Calculated properties

Crystal  Symmetry  Theory  E_form [eV atom⁻¹]
strontium orthogermanate (Sr₂GeO₄)  Pna2₁  r2SCAN  -2.73
NiCaAsH₂  P6₃/mmc  r2SCAN  -0.62
Lu3Mg3RhPd2  P-62m  PBE  -0.65
Na2LiAlF6  I4122  r2SCAN+rVV10  -3.44
CaSrN  R3m  r2SCAN  -0.77
Li₃P₂  I4/mmm  r2SCAN  -0.58
AlYSi  Cmcm  PBE  -0.64
RbTiO₄B  P3  r2SCAN  -2.79
Ho5O7Cl  R-3m  r2SCAN+D4  -3.85
CuPt₂Li  P2/m  r2SCAN  -0.43
Tl2BaTe2  P-3m1  r2SCAN+rVV10  -1.00
TcNpB₄  Cmmm  r2SCAN  -0.62
YSnSbO6  P312  HSE06  -2.19
NiAcSi₃  I4mm  PBEsol  -0.67
Al₃CuLa₃Ge₂  P-62m  PBEsol  -0.62
ordered In₀.₅Al₀.₅PS₄  P222  rev-vdW-DF2  -0.43